When cleavage through a sheet of interstitial H in the (0001) plane of Ru [P63/mmc] (7.9 H per nm² or 1 per 2 primitive cells of the plane, neutral cell, cut between atomic planes 2.13 Å apart) is calculated with DFT-r2SCAN (remark: not checked against measurements), the change in work of separation per H solute atom vs. the undoped crystal, without surface relaxation is -1.01 eV, the theoretical cohesive strength for rigid-block separation is 33.8 GPa and the relative change in cohesive strength (peak traction) vs. the pure crystal is -14.6 %.

We ran PBEsol on rescaled r2SCAN geometries on (011̄2) cleavage through a layer of interstitial H in Al₂O₃ [R3̄c] (α-Al2O3-type structure, 4.1 H atoms/nm² = 1 per 2D primitive cell, no net charge, split between atomic layers 1.35 Å apart to give two O-terminated faces) (remark: not checked against measurements) and found that its change in work of separation per H solute atom vs. the undoped crystal, without surface relaxation is -1.14 eV, its critical stress σc for rigid cleavage, estimated at the r²SCAN peak-stress opening is 34.4 GPa and its relative shift of the maximum traction from the pure-crystal value, estimated at the opening of maximum traction in r2SCAN is -14.5 %.